Q: What does DFT-LDA give for Al$_2$BP$_2$As (#156) (+1% biaxial strain parallel to (0001))?
A: The computed band-gap energy is 1.0 eV.